We ran r2SCAN on a substrate-free layer, 0.81 nm thick, parallel to the (110) plane of NiAl in Pm3̄m (4-atomic-layer-thick film) (remark: not checked against measurements) and found that its excess energy over the bulk crystal (0 K) is 0.322 eV/atom and its excess energy per nominal surface area (0 K) is 1.78 J/m².